DFT results

[transition-state theory on r²SCAN+rVV10] isolated Rh adatom at the A-type step (square microfacet) of Au(111) (remark: this method missed its lab check on barriers; the adatom is metastable, as it's lower once it enters or rearranges the surface): per-path rate constant for interlayer hopping down the step at 25 °C = 1500 s⁻¹, per-path rate constant for interlayer hopping down the step at 100 °C = 100000 s⁻¹, per-path rate constant for interlayer hopping down the step at 250 °C = 1.3e+07 s⁻¹, per-path rate constant for interlayer hopping down the step at 400 °C = 1.8e+08 s⁻¹
[transition-state theory on r²SCAN+rVV10] isolated Mo atom adsorbed at the B-type ledge of Ir(111) (triangular microfacet geometry) (remark: this method missed its lab check on barriers; the adatom is metastable, as it's lower once it enters or rearranges the surface): per-path rate constant for interlayer hopping down the step at 25 °C = 870 s⁻¹, per-path rate constant for interlayer hopping down the step at 100 °C = 75000 s⁻¹
[transition-state theory on PBEsol] isolated Ni atom adsorbed at the B-type ledge of Rh(111) (triangular microfacet geometry) (remark: the same calculation in r2SCAN+rVV10 missed its lab check on barriers): per-path rate constant for interlayer hopping down the step at 25 °C = 290 s⁻¹, per-path rate constant for interlayer hopping down the step at 100 °C = 28000 s⁻¹, per-path rate constant for interlayer hopping down the step at 250 °C = 5.1e+06 s⁻¹, per-path rate constant for interlayer hopping down the step at 400 °C = 9.3e+07 s⁻¹
[transition-state theory on PBEsol with r²SCAN+rVV10's prefactor] single niobium adatom at a close-packed step of Ag(100) (remark: the same calculation in r2SCAN+rVV10 missed its lab check on barriers; the adatom is metastable, as it's lower once it enters or rearranges the surface): per-path rate constant for interlayer hopping down the step at 25 °C = 2.6e-08 s⁻¹, per-path rate constant for interlayer hopping down the step at 100 °C = 0.00029 s⁻¹, per-path rate constant for interlayer hopping down the step at 250 °C = 12 s⁻¹, per-path rate constant for interlayer hopping down the step at 400 °C = 4200 s⁻¹
[transition-state theory on r²SCAN+rVV10 with PBEsol's prefactor] a single In adatom at a close-packed step of Nb(110) (remark: this method missed its lab check on barriers; the program warned about an electronic state; the slab's magnetism may be an artefact): per-path rate constant for interlayer hopping down the step at 25 °C = 36 s⁻¹, per-path rate constant for interlayer hopping down the step at 100 °C = 5100 s⁻¹, per-path rate constant for interlayer hopping down the step at 250 °C = 1.4e+06 s⁻¹, per-path rate constant for interlayer hopping down the step at 400 °C = 3.3e+07 s⁻¹
[transition-state theory on r²SCAN+rVV10 with PBEsol's prefactor] a single Co adatom at a close-packed step of V(110) (remark: this method missed its lab check on barriers; the adatom is metastable, as it's lower once it enters or rearranges the surface; the program warned about an electronic state; functionals disagree on its spin): per-path rate constant for interlayer hopping down the step at 25 °C = 3.3e-10 s⁻¹, per-path rate constant for interlayer hopping down the step at 100 °C = 8.5e-06 s⁻¹, per-path rate constant for interlayer hopping down the step at 250 °C = 0.90 s⁻¹, per-path rate constant for interlayer hopping down the step at 400 °C = 550 s⁻¹
[transition-state theory on PBEsol] a single Ta adatom at an A step (with a square microfacet) of Pd(111) (remark: the same calculation in r2SCAN+rVV10 missed its lab check on barriers; the adatom is metastable, as it's lower once it enters or rearranges the surface): per-path rate constant for interlayer hopping down the step at 25 °C = 6e-18 s⁻¹, per-path rate constant for interlayer hopping down the step at 100 °C = 5.2e-12 s⁻¹, per-path rate constant for interlayer hopping down the step at 250 °C = 3e-05 s⁻¹, per-path rate constant for interlayer hopping down the step at 400 °C = 0.17 s⁻¹